[r²SCAN] hafnium zirconium oxide HfZrO4 (Pc), Ta dopant on a Hf site adjacent to a Si dopant on a Hf site, polar orthorhombic phase, Hf and Zr in alternate (001) planes, charge +1, C1 symmetry, local vibrational mode: the 3rd highest of 3 (remark: may lie within the host's longitudinal optical band): kinetic energy distribution (KED) fraction for the Si atom in the defect = 0.37, normalized kinetic energy distribution (KED) weight in the mode for a neighboring O atom 1.68 Å away from the defect's Si = 0.26, normalized kinetic energy distribution (KED) weight in the mode for a neighboring O atom 1.69 Å away from the defect's Si = 0.13, normalized kinetic energy distribution (KED) weight in the mode for a neighboring O atom 1.67 Å away from the defect's Si = 0.05
[r²SCAN] hexagonal La2O3 (P-3m1), Si on La's site next to interstitial H, charge +2, C1 but nearly Cs symmetry, local vibrational mode: the 4th highest of 7, a bend or wag of H across its bond to O (remark: may depend on the cell's size and k-points): kinetic energy distribution (KED) fraction for the H atom in the defect = 0.90, kinetic energy distribution (KED) fraction for the Si atom in the defect = 0.03, normalized kinetic energy distribution (KED) weight in the mode for a neighboring O atom 0.97 Å away from the defect's H = 0.02, inclination to the c axis of the motion of the hydrogen atom in the defect = 44 deg